Simulation summary

| Compound | Space group | System | Functional | V/N [Å³/atom] |
|---|---|---|---|---|
| trigonal VMo₂Si₃C₆ | #156 | - | PET-OMat-S (machine-learned potential) | 11 |
| tetragonal BaSrMg₂Si₂ | #99 | [100] axis strained uniaxially by -2.4% | BEEF-vdW | 27 |